Simulation summary

HISS predicts that Mg4Se2I3Br (space group Cm) has a theoretical min. direct gap of 3.882 eV and a hole effective mass (harmonic mean over directions) of 0.565 mₑ.